When CuAu2Ag6Sn3 [C2/m] is calculated with SOGGA (remark: doubtful: the cell and its end members may not have kept one structure), the mixing enthalpy with respect to P4/mmm AuAg$_2$Sn and P4/mmm CuAg$_2$Sn is 4.624 meV per atom.